Q: What does r²SCAN give for an O atom (bonded to 2 In and 2 Zn; 3.00 Å from the defect) at interstitial H (charge -1; as H on metal; nearest metals Zn at 1.7 Å, In at 2.0 Å, Zn at 2.8 Å, In at 3.3 Å and Zn at 3.4 Å) in In-Ga-Zn oxide (amorphous, 1:1:4 metal atomic ratio) (remark: such values missed their lab check; a learned potential made the glass; usually not the lowest form at this charge)?
A: The quadrupole coupling C_Q of ¹⁷O is 3.26 MHz and the field-gradient asymmetry η is 0.56.

Q: What does LDA give for polar orthorhombic (Pca21) HfO2 with N on 3.12% of the anion sites and H on 3.12% of the anion sites (stress-free, Hf32O60N2H2 cell) (remark: not checked against measurements)?
A: The mean optical permittivity is 5.30.

Task: estimate the r²SCAN result for Cl trapped at a vacancy in V in Im-3m (vacancies in equilibrium, under 1 bar of Cl2, if no compound forms) (remark: not checked against measurements; run without spin, though r2SCAN would give the crystal moments).
Answer: log10 of the solubility in Cl atoms per host atom (100 °C) -16.5, log10 of the solubility in Cl atoms per host atom (400 °C) -10.5 and log10 of the solubility in Cl atoms per host atom (800 °C) -7.7

Task: estimate the result of a mean-field microkinetic model on optB88-vdW//rev-vdW-DF2 (worse than guessing on published processes) for thermal ALD of CoSi on Co/Si-terminated CoSi(100) from CoCp2, then SiH4 (doses: 10 Pa for 2 s then 100 Pa for 10 s, with 5 s purges) (remark: this model missed its lab check; growth from the precursor alone may be false; the model has no sink for the precursor's carbon, so any that stays limits growth; no growth of CoSi, with solid SiC favoured; that may be false, as this functional puts deposition too far uphill).
Answer: net Co growth per cycle (100 °C) 0.00 atoms/nm², net Si growth per cycle (100 °C) 0.00 atoms/nm², net Co growth per cycle (200 °C) 0.00 atoms/nm², net Si growth per cycle (200 °C) 0.00 atoms/nm², net Co growth per cycle (300 °C) 0.00 atoms/nm² and net Si growth per cycle (300 °C) 0.0054 atoms/nm²

Q: What does HSE06 on r2SCAN geometries give for an O atom (bonded to 4 Zn; 3.86 Å from the defect) at an O vacancy holding one H (charge -1; as H on metal; the missing O was bonded to 1 In and 3 Zn; nearest metals Zn at 1.3 Å, In at 2.0 Å, Zn at 2.1 Å, Zn at 2.3 Å and Zn at 3.1 Å) in a-InZnO (In:Zn = 1:3) (remark: such values missed their lab check; a learned potential made the glass; it may ionize in a larger cell; metals trap two of the electrons, and in HSE06 such forms are almost never as stable as charge +1)?
A: The quadrupole coupling C_Q of ¹⁷O is 2.25 MHz.

Q: What does ωB97M-V//r2SCAN+rVV10 give for the reaction Ca* + 2 HCOOH(g) → Ca vacancy holding 2 H + Ca(HCOO)2(g) at a top Ca atom (originally bonded to 5 O) on unpassivated CaO(100) surface (1.37 nm² cell) (remark: r2SCAN+rVV10 missed its lab check on which materials etch)?
A: The overall reaction energy per atom removed is -0.13 eV.

Q: What does r2SCAN-D4/SMD//B3LYP-D4 give for Si–Si bond cleavage by water in the Si cluster model Si(SiH3)(OH)2-SiH3 in the aqueous phase (4 further explicit waters, in pure water, direct path with no adduct) (remark: this method missed its lab check)?
A: The Gibbs energy of the reactant complex relative to the separated reactants (25 °C) is 4.9 kJ/mol, the Gibbs energy of the first transition state relative to the separated reactants (Si-O forms, Si-Si breaks and H transfer, 25 °C) is 78.9 kJ/mol, the Gibbs energy of the intermediate relative to the separated reactants (with the bond broken and a new group on the center, 25 °C) is 55.5 kJ/mol and the Gibbs energy of the product complex relative to the separated reactants (25 °C) is -92.0 kJ/mol.

Q: What does HSE06 on r2SCAN geometries give for an H atom (neighbours Ga at 1.77 Å (which has 5 O), In at 1.87 Å (5 O), Ga at 2.16 Å (4 O); nearest O at 2.33 and 2.46 Å) at interstitial H (charge -1; as H on metal; nearest metals Ga at 1.8 Å, In at 1.9 Å, Ga at 2.2 Å, Ga at 3.2 Å and Ga at 3.3 Å) in In-Ga-Zn oxide (amorphous, 1:4:1 metal atomic ratio) (remark: such values missed their lab check, which had only other elements; a learned potential made the glass; usually not the lowest form at this charge; includes a lasting rearrangement of the glass)?
A: The quadrupole coupling C_Q of ²H is 0.067 MHz and the field-gradient asymmetry η is 0.41.

Task: estimate the HSE06-D3(BJ)//r2SCAN+rVV10 result for the etch step (*O)2Si(OH)2 + H2O(g) + H2O(g) → (*O)Si(OH)3 + *OH + H2O(g) (H2O breaking the Si-O back bond, with a second H2O as the proton's relay; once the site has reacted with 1 H2O) on NH2-terminated α-cristobalite SiO2(101) at 4.9 NH2 nm⁻² (1.63 nm² cell) (remark: the surface is metastable, as it has a lower form).
Answer: calculated gap of the thin slab with its surface states (before the step) 6.26 eV, highest occupied level of the slab (before the step, relative to vacuum) -7.06 eV, lowest unoccupied level of the slab (before the step, relative to vacuum) -0.81 eV, calculated gap of the thin slab with its surface states (at the transition state) 5.61 eV, calculated gap of the thin slab with its surface states (after the step, with any gaseous product gone) 5.84 eV and highest occupied level of the slab (after the step, with any gaseous product gone, relative to vacuum) -6.78 eV

Q: What does LDA give for the polar Pca2₁ phase of Hf0.5Zr0.5O2 with 3.12 cat.% Ga and F on 1.56% of anion sites (stress-free, one quasi-random Zr16Hf15GaO63F cell, single domain, axis 1 the long one and 3 along the polarization as counted from fluorite) (remark: not checked against measurements)?
A: The piezoelectric constant d33 is -2.9 pm/V, the piezoelectric constant d31 is -1.9 pm/V, the piezoelectric constant d32 is -2.2 pm/V, the piezoelectric constant d15 is -3.1 pm/V, the piezoelectric constant d24 is 8.7 pm/V and the piezoelectric constant d33,f of a clamped film (along c) is -4.28 pm/V.

Q: What does HSE06 give for Bi on Ge's site next to a vacancy of Ge in diamond-cubic Ge in Fd-3m (at the measured lattice, charge 0, spin 1/2, about Cs symmetry, nucleus: Ge with 4 Ge at 2.45 to 2.48 Å, 2.48 Å from the atom with the most spin, mean of 2 alike) (remark: probably depends on the cell's size; sensitive to the k-mesh; rough, as it's sensitive to the k-mesh; the isotropic part lacks core polarization)?
A: The principal ⁷³Ge hyperfine value (smallest in size) is -3.27 MHz, the principal ⁷³Ge hyperfine value (middle in size) is -3.80 MHz and the principal ⁷³Ge hyperfine value (largest in size) is -11.8 MHz.

Task: estimate the DD-PBE0 on HSE06 geometries result for Zn on Si's site in 3C-SiC in F-43m (3C polytype, charge +1, spin 3/2, about Td symmetry).
Answer: net spin on all the C atoms 2.64 electrons, net spin on all the Si atoms 0.14 electrons and net spin on all the Zn atoms 0.23 electrons

Q: What does rev-vdW-DF2 give for the step HCOOH* → COOH* + H* on TMM-precovered Ru(0001) (2.9 TMM/nm²) (1.02 nm² cell, tmm: trimethylenemethane) (remark: this method missed its lab check on clean surfaces' barriers; the barrier may be far too high, as the top wasn't joined to the reactant; no saddle, as the path falls straight to the products)?
A: The energy of the proposed path's top above the adsorbed reactant is 0.51 eV and the energy of the proposed path's top above the separately adsorbed products is 0.99 eV.

Task: estimate the r2SCAN+rVV10//rev-vdW-DF2 result for Si3H8(ads) → SiH3SiH2(ads) + SiH3(ads) on NbSi2(10-12) (Si termination, Br precoverage 6.5 nm⁻²) (1.53 nm² cell) (remark: not checked against measurements; the surface itself rearranges; an adsorbed state may be short-lived; the layer rearranges into a higher form than its reference, and a lower one may exist).
Answer: reaction energy (each species adsorbed separately) -0.35 eV

Task: estimate the transition-state theory on PBEsol with r2SCAN+rVV10's prefactor result for a single zinc adatom at an A-type step, with its square microfacet, on Os(0001) (remark: the same calculation in r2SCAN+rVV10 missed its lab check on barriers; only a scale, as the barrier is under 3 kT).
Answer: rate per path of descending the step by a hop (25 °C) 2.5e+11 s⁻¹, rate per path of descending the step by a hop (100 °C) 3.8e+11 s⁻¹, rate per path of descending the step by a hop (250 °C) 5.9e+11 s⁻¹ and rate per path of descending the step by a hop (400 °C) 7.6e+11 s⁻¹

Task: estimate the LAK on r2SCAN geometries result for a Ga atom (with a share of the trapped electrons; neighbours O at 1.88, 1.91 and 1.93 Å; nearest metal In at 2.96 Å; 1.59 Å from the defect) at an O vacancy (charge 0; the missing O was bonded to 3 In and 1 Ga; nearest metals Ga at 1.6 Å, In at 2.0 Å, In at 2.6 Å, In at 2.6 Å and In at 3.6 Å) in In-Ga-Zn oxide (amorphous, 3:2:1 metal atomic ratio) (remark: such values missed their lab check; a learned potential made the glass; the sign means little, as η is near 1).
Answer: quadrupole coupling C_Q of ⁷¹Ga -17.5 MHz and field-gradient asymmetry η 0.94

Q: What does PW6B95-D3(BJ)//ωB97X-D3(BJ) give for the gas-phase protolysis Ti(N(CH3)2)2Cl2 + CH3OH → Ti(N(CH3)2)2(CH3O)Cl + HCl (remark: the same calculation in ωB97M-V missed its lab check on transition metals' reaction enthalpies)?
A: The reaction enthalpy at 298 K is 19.4 kJ/mol.

Q: What does r²SCAN give for an O atom (bonded to 4 Zn; 1.71 Å from the defect) at interstitial H (charge -1; as a hydroxyl; nearest metals Zn at 2.4 Å, Zn at 2.4 Å, Zn at 2.4 Å, Zn at 2.6 Å and Zn at 2.7 Å) in a-InZnO (In:Zn = 1:5) (remark: such values missed their lab check; a learned potential made the glass; metals trap two of the electrons, and in HSE06 such forms are almost never as stable as charge +1; includes a lasting rearrangement of the glass)?
A: The quadrupole coupling C_Q of ¹⁷O is 3.98 MHz and the field-gradient asymmetry η is 0.73.

Task: estimate the rev-vdW-DF2 result for NO adsorbed on the Al-terminated Ni2Al3(10-11) surface (remark: this method missed its lab check).
Answer: adsorption energy (negative if bound) -4.17 eV and formation energy (against NH3(g), H2O(g) and H2(g)) 0.04 eV

Q: What does r2SCAN+rVV10//rev-vdW-DF2 give for dissociation of adsorbed Mo(cyclo[C(CHCH3)CHCHCHCH]) into Mo* and cyclo[C(CHCH3)CHCHCHCH]* on Mo(110) (remark: the same calculation in rev-vdW-DF2 missed its lab check; an adsorbate's ring lies on the surface, and has nearly left its metal)?
A: The activation barrier from the adsorbed reactant is 0.22 eV.

Q: What does HSE06 on r2SCAN geometries give for an O atom (bonded to 2 In and 1 Zn; 1.67 Å from the defect) at interstitial H (charge -1; as a hydroxyl; nearest metals Zn at 2.5 Å, Zn at 2.6 Å, In at 2.7 Å, In at 2.8 Å and In at 2.9 Å) in amorphous In-Zn oxide (In:Zn = 2:1) (remark: such values missed their lab check; a learned potential made the glass; metals trap two of the electrons, and in HSE06 such forms are almost never as stable as charge +1; includes a lasting rearrangement of the glass)?
A: The quadrupole coupling C_Q of ¹⁷O is 4.15 MHz.

Q: What does HSE06 give for interstitial H near the a-HfO2/a-SiO2 interface (0.1 Å into the amorphous HfO2 from interface 1, bonded to 1 O at charge +1, bonded to 1 Si at charge -1, Fermi level at the VBM of amorphous HfO2, against H2 molecules) (remark: one site in one model; the H stays a proton, with its electrons on the stack's own atoms; not checked against measurements)?
A: The formation energy (charge 0) is 2.15 eV.

Q: What does transition-state theory with Eckart tunneling on r2SCAN-D4//ωB97X-D3(BJ) give for the gas-phase protolysis YCl3 + HCOOH → Y(HCOO)Cl2 + HCl (remark: the same calculation in ωB97M-V missed its lab check on rates; in ωB97M-V at 300 °C it's limited by collisions, so only an upper bound; overstated, as the saddle lies below the reactants)?
A: The log10 of the rate constant in cm³ molecule⁻¹ s⁻¹ (100 °C, high-pressure limit) is -9.4, the log10 of the rate constant in cm³ molecule⁻¹ s⁻¹ (200 °C, high-pressure limit) is -9.4, the log10 of the rate constant in cm³ molecule⁻¹ s⁻¹ (300 °C, high-pressure limit) is -9.3 and the log10 of the rate constant in cm³ molecule⁻¹ s⁻¹ (400 °C, high-pressure limit) is -9.3.

Task: estimate the r²SCAN result for La in an interstitial position in theta-Al2O3 (in the lowest form on its migration path) (remark: a rival form or path lies close; not checked against measurements).
Answer: relaxation volume (charge +3, Fermi level at the valence band top) 26.6 Å³ and relaxation volume (charge +3, Fermi level at the conduction band bottom) 48.2 Å³